Simulation summary

formula, symmetry, method, remark, result
In3MgLa4, "R-3m, No. 166", PET-OMat-S (machine-learned potential), -, stiffness matrix element C44 15.26 GPa; VRH Poisson's ratio 0.319; aggregate compressional wave velocity V_P 3.272 km s⁻¹; transverse sound velocity v_t of the polycrystalline aggregate 1.686 km s⁻¹; θ_D from the mean sound velocity 178.7 K
Hf4C3O, "R-3m, No. 166", SevenNet-0 (machine-learned potential), -, stiffness matrix element C44 106.5 GPa; VRH Poisson's ratio 0.294; aggregate compressional wave velocity V_P 5.364 km s⁻¹; transverse sound velocity v_t of the polycrystalline aggregate 2.898 km s⁻¹; θ_D from the mean sound velocity 416.6 K
Al3RuHf2, "P63/mmc, No. 194", PET-OMat-S (machine-learned potential), -, stiffness matrix element C44 104.4 GPa; VRH Poisson's ratio 0.240; aggregate compressional wave velocity V_P 5.340 km s⁻¹; transverse sound velocity v_t of the polycrystalline aggregate 3.124 km s⁻¹; θ_D from the mean sound velocity 402.3 K
Al4Mn2Sc, "I4/mmm, No. 139", MACE-MPA-0 (machine-learned potential), -, stiffness matrix element C44 57.77 GPa; VRH Poisson's ratio 0.202; aggregate compressional wave velocity V_P 6.614 km s⁻¹; transverse sound velocity v_t of the polycrystalline aggregate 4.040 km s⁻¹; θ_D from the mean sound velocity 537.5 K
AlCu5Co2, "R-3m, No. 166", EAM (force field), -, stiffness matrix element C44 25.64 GPa; VRH Poisson's ratio 0.338; aggregate compressional wave velocity V_P 4.331 km s⁻¹; transverse sound velocity v_t of the polycrystalline aggregate 2.142 km s⁻¹; θ_D from the mean sound velocity 311.2 K
Co3Re, "P63/mmc, No. 194", SevenNet-0 (machine-learned potential), -, stiffness matrix element C44 50.02 GPa; VRH Poisson's ratio 0.405; aggregate compressional wave velocity V_P 5.350 km s⁻¹; transverse sound velocity v_t of the polycrystalline aggregate 2.135 km s⁻¹; θ_D from the mean sound velocity 319.8 K
ZnCoZr2, "P4/mmm, No. 123", PET-OMat-S (machine-learned potential), not the ground state, stiffness matrix element C44 0.97 GPa; VRH Poisson's ratio 0.446
Ni2Ag2In5Bi, P3m1, PET-OMat-S (machine-learned potential), -, stiffness matrix element C44 14.27 GPa; VRH Poisson's ratio 0.389; aggregate compressional wave velocity V_P 3.071 km s⁻¹; transverse sound velocity v_t of the polycrystalline aggregate 1.309 km s⁻¹; θ_D from the mean sound velocity 157.8 K
Nb3VC2N2, "P3m1, No. 156", MACE-MPA-0 (machine-learned potential), -, stiffness matrix element C44 65.88 GPa; VRH Poisson's ratio 0.352; aggregate compressional wave velocity V_P 7.802 km s⁻¹; transverse sound velocity v_t of the polycrystalline aggregate 3.726 km s⁻¹; θ_D from the mean sound velocity 564.1 K
HfTlAg3S4, "P-43m, No. 215", r²SCAN, -, stiffness matrix element C44 1.17 GPa; VRH Poisson's ratio 0.440; aggregate compressional wave velocity V_P 2.744 km s⁻¹
TiLa4TeSe2, "I4/mmm, No. 139", SevenNet-0 (machine-learned potential), -, stiffness matrix element C44 3.85 GPa; VRH Poisson's ratio 0.371
Pt3Nb, "Pm-3m, No. 221", r²SCAN, -, stiffness matrix element C44 81.40 GPa; VRH Poisson's ratio 0.370; aggregate compressional wave velocity V_P 4.546 km s⁻¹; transverse sound velocity v_t of the polycrystalline aggregate 2.064 km s⁻¹; θ_D from the mean sound velocity 276.8 K
Al2NiIr2MnHf2, "P-4m2, No. 115", PET-OMat-S (machine-learned potential), -, stiffness matrix element C44 80.12 GPa; VRH Poisson's ratio 0.326; aggregate compressional wave velocity V_P 4.706 km s⁻¹; transverse sound velocity v_t of the polycrystalline aggregate 2.391 km s⁻¹; θ_D from the mean sound velocity 323.7 K
FeCoZn, P63/mmc, PET-OMat-S (machine-learned potential), -, stiffness matrix element C44 13.49 GPa; VRH Poisson's ratio 0.384
CdCoRhTi, "F-43m, No. 216", PBEsol, -, stiffness matrix element C44 75.93 GPa; VRH Poisson's ratio 0.354; aggregate compressional wave velocity V_P 5.357 km s⁻¹; transverse sound velocity v_t of the polycrystalline aggregate 2.547 km s⁻¹; θ_D from the mean sound velocity 352.7 K
SnFe2La, "P63/mmc, No. 194", PBEsol, -, stiffness matrix element C44 28.89 GPa; VRH Poisson's ratio 0.314; aggregate compressional wave velocity V_P 4.189 km s⁻¹; transverse sound velocity v_t of the polycrystalline aggregate 2.181 km s⁻¹; θ_D from the mean sound velocity 264.8 K
PuMg2, Fd-3m, LDA, -, stiffness matrix element C44 15.54 GPa; maximum spin magnetic moment on a single atom 5.382 Bohr magnetons; VRH Poisson's ratio 0.296; aggregate compressional wave velocity V_P 3.140 km s⁻¹; transverse sound velocity v_t of the polycrystalline aggregate 1.691 km s⁻¹; θ_D from the mean sound velocity 196.6 K
WCs2F5, "P4/mmm, No. 123", PET-OMat-S (machine-learned potential), -, stiffness matrix element C44 5.66 GPa; frequency of the highest optical mode at Γ in the computed cell 569.9 cm^-1; VRH Poisson's ratio 0.288; aggregate compressional wave velocity V_P 2.667 km s⁻¹; transverse sound velocity v_t of the polycrystalline aggregate 1.454 km s⁻¹; θ_D from the mean sound velocity 165.2 K
Ru4YSi6, "I-42m, No. 121", PET-OMat-S (machine-learned potential), -, stiffness matrix element C44 80.15 GPa; VRH Poisson's ratio 0.316; aggregate compressional wave velocity V_P 6.364 km s⁻¹; transverse sound velocity v_t of the polycrystalline aggregate 3.301 km s⁻¹; θ_D from the mean sound velocity 433.8 K
Cd5S2SeTe2, "I4mm, No. 107", PET-MAD-S 1.6 (machine-learned potential), -, stiffness matrix element C44 16.78 GPa; VRH Poisson's ratio 0.319; aggregate compressional wave velocity V_P 3.457 km s⁻¹; transverse sound velocity v_t of the polycrystalline aggregate 1.781 km s⁻¹; θ_D from the mean sound velocity 201.3 K
MoTi3C4, "R-3m, No. 166", PET-MAD-S 1.6 (machine-learned potential), -, stiffness matrix element C44 184.3 GPa; VRH Poisson's ratio 0.232; aggregate compressional wave velocity V_P 8.980 km s⁻¹; transverse sound velocity v_t of the polycrystalline aggregate 5.307 km s⁻¹; θ_D from the mean sound velocity 806.4 K
CoAs2O6, "P-31m, No. 162", SevenNet-l3i5 (machine-learned potential), -, stiffness matrix element C44 41.63 GPa; VRH Poisson's ratio 0.309; aggregate compressional wave velocity V_P 6.419 km s⁻¹; transverse sound velocity v_t of the polycrystalline aggregate 3.372 km s⁻¹; θ_D from the mean sound velocity 515.6 K
Cd6BeTe7, "R3, No. 146", PET-OMAD-S (machine-learned potential), -, stiffness matrix element C44 13.39 GPa; VRH Poisson's ratio 0.338; aggregate compressional wave velocity V_P 3.279 km s⁻¹; transverse sound velocity v_t of the polycrystalline aggregate 1.621 km s⁻¹; θ_D from the mean sound velocity 170.4 K
Zn4Pt3, "R-3m, No. 166", SevenNet-l3i5 (machine-learned potential), -, stiffness matrix element C44 22.68 GPa; VRH Poisson's ratio 0.427; aggregate compressional wave velocity V_P 3.712 km s⁻¹; transverse sound velocity v_t of the polycrystalline aggregate 1.324 km s⁻¹; θ_D from the mean sound velocity 177.4 K